Simulation summary

Thiophene adsorbed on methylated a-SiO2 (SiOCH model) with 2.8 Si-CH3 and 1.4 OH per nm² (supercell area of 1.45 nm²) was studied in r²SCAN+rVV10 (remark: one patch of a glass that a learned potential made; the slab may have a lower form), where its change in the cell's dipole moment on adsorption (positive if its positive end points outward) equals 0.00 e Å, its zero-point correction to the adsorption energy equals 0.02 eV and its harmonic entropy of adsorption (250 °C, 1 bar) equals -146 J/(mol K).